bare a-Al2O3, reaction Ru(EtCp)2 → Ru(EtCp)* + EtCp* (Ru(EtCp)2 = bis(ethylcyclopentadienyl)ruthenium), 1.11 nm² cell, gas at 10 Pa by transition-state theory on ωB97M-V//r2SCAN+rVV10 (remark: r2SCAN+rVV10 missed its lab check on sticking probabilities; includes a rearrangement of the surface; one patch of a glass that a learned potential made; the product can fall back, so it assumes a further step that takes 1 s; the saddle covers only part of the step) → log10 of the site-normalised net rate (s⁻¹) at 150 °C, parallel reactions not considered -22.3, log10 of the site-normalised net rate (s⁻¹) at 250 °C, parallel reactions not considered -17.9, log10 of the site-normalised net rate (s⁻¹) at 350 °C, parallel reactions not considered -16.0, log10 of the site-normalised net rate (s⁻¹) at 450 °C, parallel reactions not considered -15.7
aqueous cleavage of the Si-O bond of Si(CH3)2-O in the ring Si(CH3)2O(SiH2O)2 (a cluster model of a low-k organosilicate) by water (helped by H3PO4), 3 further explicit waters, etchant at 1 mol/L, direct path with no adduct by PBE0-D3(BJ)/SMD//B3LYP-D4 (remark: this method missed its lab check; the change with temperature is unreliable) → per-bond log10 TST rate (rate in s⁻¹) for 1 M etchant at T = 80 °C -2.5, per-bond log10 TST rate (rate in s⁻¹) for 1 M etchant at T = 160 °C -1.5
SiCl2 adsorbed on Ru(0001), with a full layer of H in fcc hollows, coverage 0.99 per nm², intact by vdW-DF2 (remark: a bond of the surface opens) → shortest Si-Ru bond length between adsorbate and surface 2.39 Å
β-silicon nitride in P6_3/m, V_{N}-V_{Si}, charge +1, spin 1, on the N site with 3 Si at a mean 1.73 Å, about C1 symmetry, nucleus: N with 3 Si at 1.73 to 1.75 Å, 2.61 Å from the atom with the most spin by DD-PBE0 on HSE06 geometries → ¹⁴N isotropic hyperfine coupling constant 5.30 MHz, axial part b of the ¹⁴N hyperfine interaction (A∥ = a_iso + 2b) 2.53 MHz, CQ(¹⁴N) -1.95 MHz, net unpaired spin inside the atomic Voronoi polyhedron 0.088 electrons